First-principles data

At the Tersoff (force field) level, SiGe₃ in P6̄m2, #187 (+2% [11̄00] uniaxial strain) shows a volume of 22.2 Å³/atom.

According to PBE+U, NaLiNiF₄ in P4₁22, #91 has a volume of 12.3 Å³/atom.

At the DFT (PBEsol) level, Li4CaN2 in I41/amd shows a volume of 12.6 Å³/atom.

According to MACE-MPA-0 (machine-learned potential), CdHgPCl in Pmm2, #25 (+2.4% (010) biaxial strain) has a volume of 30.6 Å³/atom.